Computed values

Within r²SCAN+rVV10, the reaction C2H5S* → C2H4 + SH* at a full inhibitor layer of diethyl disulfide (bound by Et2S2 → 2 C2H5S*; 2.7 per nm²) on clean copper (111) surface (cell footprint 1.48 nm²) (remark: this method missed its lab check on layers' densities and losses) is found to have a reaction energy (to the separated products) of 1.29 eV.